One H atom captured by the N monovacancy in TiTaN2 in I41/amd (H coordinated by 3 Ti and 3 Ta) was studied in PBEsol on rescaled r²SCAN geometries (remark: not checked against measurements; the real crystal is probably full of vacancies, unlike this ideal one), where its binding energy of interstitial H to the vacancy (positive if they attract, without zero-point energy) equals 2.79 eV and its binding energy of interstitial H to the vacancy (positive if they attract, with zero-point energy from r2SCAN) equals 2.89 eV.